Within GGA-PBEsol, the (101) surface of CaScAu4 (P4/mmm) (13.3 Å film) is found to have an E_vac − E_F of 4.3 eV.

Within r²SCAN, I6KLaNa2 (R3, #146) is found to have a G_Hill of 4.68 GPa, an E_VRH of 12.52 GPa, a C11 of 18.59 GPa, a C12 of 10.47 GPa, a C13 of 9.84 GPa and a C33 of 18.41 GPa.

Within SevenNet-l3i5 (machine-learned potential), C3Nb2Ti (C2/m, #12) is found to have a heat of formation of -0.7 eV/atom.

Within HISS, a titanium dopant on a chromium site (site 1 of 3) in Cr3N8W5 (P3m1, #156) (8.33% Ti substitution) is found to have a total magnetic moment per cell of 21.35 μ_B and a maximum spin magnetic moment on a single atom of 2.207 μ_B.

Within r²SCAN, the (100) surface of In5PAs2Sb2 (I-4m2) (4.4 Å film) is found to have an IP of 4.9 eV.

Within SevenNet-l3i5 (machine-learned potential), Co5Mn (Amm2, #38) is found to have a θ_D^el of 492.4 K.

Within GGA-PBEsol, Al substituting for Si in Mo6GaSi (Pm-3) (1 in 4) is found to have a mean density of states in a window of roughly ±0.4 eV centred on E_F of 0.464 states/eV per atom.

Within GGA-PBEsol, Ag3CoZn4 (P4/mmm, #123) is found to have a C33 of 142.8 GPa, a C44 of 65.24 GPa, an isotropic Poisson ratio (VRH) of 0.338, an isotropic aggregate V_P of 4.446 km/s, a polycrystalline shear wave velocity of 2.201 km/s and a θ_D^el of 303.9 K.

A tin dopant on a tellurium site in beta-tellurium trioxide (on 1 of 8 sublattice sites) was studied in r²SCAN, where its a equals 4.965 Å, its c equals 13.25 Å, its ⟨d_NN⟩ (dopant site, 6-fold coordination) equals 2.027 Å and its relative change in mean atomic volume equals 2.152 %.

Within HSEsol, BaSiSr (Pnma, #62) is found to have a calculated largest energy gap near the Fermi level of 0.304 eV and a calculated energy separation between the highest filled and lowest empty states of 0.304 eV.

A molybdenum dopant on a silicon site in C2N4Si (Pn-3m, #224) (on 1 of 8 sublattice sites) was studied in r²SCAN, where its calculated largest energy gap near the Fermi level equals 1.482 eV and its calculated energy separation between the highest filled and lowest empty states equals 1.397 eV.

Within vdW-DF-cx, full-Heusler Co2GaMn is found to have a mean density of states in a window of roughly ±0.2 eV centred on E_F of 0.571 states/eV per atom, an avg. Fermi velocity v_F of 1.970 10⁵ m/s, a spin polarization around the Fermi energy of 76.13 % and a maximum spin magnetic moment on a single atom of 2.580 μ_B. In the lab, it shows an ordered moment of 3 μB (L21, for Mn).

Within r²SCAN, a neutral Fe-on-Zn antisite in FeNi9Zn2 (P4/mmm) (48-atom cell) is found to have an average outward displacement of the defect's nearest neighbors of -0.016 Å and a greatest distance moved by any host atom of 0.021 Å.

The (11-20) surface of ordered YP0.8Sb0.2 (R-3m, #166) (6.0 Å thick layer) was studied in rev-vdW-DF2, where its mean density of states in a window of roughly ±0.2 eV centred on E_F equals 0.472 states/eV per atom.

Within TM, the (010) surface of Cu2SSe3SiZn (Cm, #8) (15.4 Å thick layer) is found to have an IP of 5.3 eV.

An iron dopant on a germanium site in chalcopyrite cadmium germanium arsenide (on 1 of 8 sublattice sites) was studied in r²SCAN, where its a equals 5.955 Å, its c equals 11.36 Å, its ⟨d_NN⟩ (dopant site, 4-fold coordination) equals 2.385 Å and its relative change in mean atomic volume equals -0.505 %.